Simulation summary

1. α-quartz GeO2 in P3121, Mg on Ge's site, charge +1, spin 3/2, about C2 symmetry, nucleus: Ge with 4 O at 1.72 to 1.82 Å, 1.82 Å from the atom with the most spin, mean of 2 alike: DD-PBE0 on HSE06 geometries (remark: a lower, rearranged state exists; the ground state is unsure) germanium-73 quadrupole coupling constant (QCC) -50.9 MHz, Voronoi atomic spin population ρ -0.011 electrons